We ran HISS on oxygen vacancy (V_O) in the vicinity of the Al2SiO5/GaN(0001) interface (2.6 Å from the Ga-face GaN (0001) interface (interface 1) into the amorphous Al2SiO5, bonded to 2 Si) (remark: one site in one model; shallow levels aren't counted; a nearby site is lower; a lower state of another sort isn't counted; includes a wider rearrangement of the stack; a lower structure may be missing) and found that its stable charge state q at EF = EV (GaN) is 2 e and its lowest-energy charge state with the Fermi level at the GaN CBM is 0.00 e.
We ran hybrid DFT (HSE06) on an N vacancy with added H and F near the interface of Si3N4 on the polar faces of GaN (depth 1.4 Å in the GaN, Ga-polar (0001) face against Si3N4, interface 1) (remark: one site in one model; shallow levels aren't counted) and found that its stable charge state q at EF = EV (GaN) is 3 e and its lowest-energy charge state with the Fermi level at the GaN CBM is 1 e.
When Ga vacancy near the pseudomorphic Al0.25Ga0.75N/GaN(0001) interface (GaN side of interface 1, the Ga-face (0001) of GaN facing Al0.25Ga0.75N, 3.6 Å in, 4 N neighbours) is calculated with HISS (remark: one site in one model; shallow levels aren't counted; the defect moves or rebonds away from this site; includes a wider rearrangement of the stack; a broken-symmetry spin state), the stable charge state q at EF = EV (GaN) is 4 e and the lowest-energy charge state with the Fermi level at the GaN CBM is -3 e.
When oxygen vacancy (V_O) in the vicinity of the SiO2/GaN(1-100) interface (0.7 Å deep in the a-SiO2 layer measured from interface 1, bonded to 1 Ga and 1 Si) is calculated with TASK (remark: one site in one model; shallow levels aren't counted), the stable charge state q at EF = EV (GaN) is 1 e and the lowest-energy charge state with the Fermi level at the GaN CBM is 0.00 e.
When the H-decorated V_O near the interface between HfO2 and GaN(0001) (interface 1 between GaN (Ga face, (0001)) and amorphous HfO2, 0.8 Å into the HfO2) is calculated with DFT (r2SCAN) (remark: one site in one model; shallow levels aren't counted; the passivant doesn't stay bonded at the defect; includes a wider rearrangement of the stack), the stable charge state q at EF = EV (GaN) is 3 e and the lowest-energy charge state with the Fermi level at the GaN CBM is 1 e.